Calculated properties

With rev-vdW-DF2, we obtain for Ru(cymene)(tmm) adsorbed on Ru(0001) precovered with 7.5 NH per nm² (1.59 nm² cell, cymene: p-cymene, tmm: trimethylenemethane) (remark: the layer has a lower arrangement that the search missed) a net QTAIM charge on the adsorbate of -0.04 e, an adsorption-induced work function shift Δφ of -0.08 eV and a highest adsorbate normal-mode frequency (harmonic approximation) of 3109 cm^-1.

With rev-vdW-DF2, we obtain for CH3O adsorbed on the (211) surface of iridium precovered with 1.6 hfac per nm² (1.82 nm² cell, hfac: hexafluoroacetylacetonate) a net QTAIM charge on the adsorbate of -0.36 e, an adsorption-induced work function shift Δφ of -0.29 eV and a highest adsorbate normal-mode frequency (harmonic approximation) of 3029 cm^-1.

Calculations on NF3 adsorbed on Si(110), with one H on each top Si atom (coverage 0.80 per nm², intact) with r2SCAN+rVV10 (remark: at best metastable, as a reacted form is lower in r2SCAN+rVV10) yield a net atoms-in-molecules (Bader) charge on the adsorbate of -0.02 e and a ΔE_vac on adsorption of 0.05 eV.

Calculations on adsorbed O atom on the (111) surface of Rh precovered with 1.3 CF3C(O)CHC(O)CF3 per nm² (1.57 nm² cell, hfac: hexafluoroacetylacetonate) with rev-vdW-DF2 yield a net QTAIM charge on the adsorbate of -0.73 e, an adsorption-induced work function shift Δφ of 0.06 eV and a highest adsorbate normal-mode frequency (harmonic approximation) of 492 cm^-1.